- the (10-10) surface of α (corundum, R-3c) Ga2O3, bare, lowest termination found: r2SCAN+rVV10 (remark: not checked against measurements) surface energy per unit area 2.03 J/m2